First-principles data

Formula	Symmetry	Method	Remark	Mixing energy relative to PbSe and PbTe in the Fm-3m structure [meV/atom]
ordered PbTe<sub>0.5</sub>Se<sub>0.5</sub>	P4/mmm	GFN1-xTB (tight binding)	doubtful: the cell and its end members may not have kept one structure	39.53
ordered PbTe<sub>0.75</sub>Se<sub>0.25</sub>	Pm-3m	GGA-PBEsol	doubtful: the cell and its end members may not have kept one structure	22.29